DFT results

Interstitial O in MgZn7Se8 in F-43m (an ordered alloy) was studied in DD-RSH-CAM, where its distance from the O atom to its nearest neighbour, Se (charge 0) equals 1.79 Å and its distance from the O atom to its nearest neighbour, Mg (charge -2) equals 1.93 Å.